Simulation summary

Ni4Al2BiSb (space group Pm) by r2SCAN (remark: doubtful: it includes the strain energy of another functional's geometry) -> mixing enthalpy with respect to Pmn21 Ni2AlBi and Pmn21 Ni2AlSb 12.10 meV/atom